{"compound": "Fe3Al2Sn", "space_group": "P-3m1", "method": "DFT-r2SCAN", "lowest optical phonon at the zone centre (negative if imaginary) [cm⁻¹]": 21.44}
{"compound": "Mg3HgSTe3", "space_group": "Amm2", "method": "r2SCAN+rVV10", "volume [Å³/atom]": 30.9}
{"compound": "Z phase (CrTaN)", "method": "DFT-HSE06", "volume [Å³/atom]": 10.9}
{"compound": "TaVB4 (tantalum vanadium boride)", "space_group": "P6/mmm", "method": "HSEsol+SOC", "density of states within about 0.2 eV of the Fermi level [states/eV per atom]": 0.314}
{"compound": "Ti4IrZn intermetallic", "space_group": "P4/mmm", "method": "r2SCAN+SOC", "density of states within about 0.2 eV of the Fermi level [states/eV per atom]": 0.577}
{"compound": "V3MoCu4Al4", "space_group": "I4mm", "method": "DFT-r2SCAN", "density [g/cm³]": 6.282, "mean distance to the nearest neighbour [Å]": 2.513, "lattice constant a [Å]": 4.374, "lattice constant c [Å]": 16.88, "mean distance from V to its 14 nearest neighbours [Å]": 2.783, "mean distance from Mo to its 14 nearest neighbours [Å]": 2.782}
{"compound": "SnZnRbKTe4", "space_group": "I222", "method": "DFT-r2SCAN", "remark": "doubtful", "static dielectric constant": 10.5}
{"compound": "SrCaCl4 (strontium calcium chloride)", "space_group": "Cmmm", "method": "PET-MAD-S 1.6 (machine-learned potential)", "volume [Å³/atom]": 31.1}